DFT results

TaMoNiGa₅ in Pmm2, #25; DFT (PBEsol); formation energy -0.24 eV per atom
L12 NbCo₃, -0.8% axial strain in the [001] direction; r2SCAN meta-GGA; calculated band gap 0.00 eV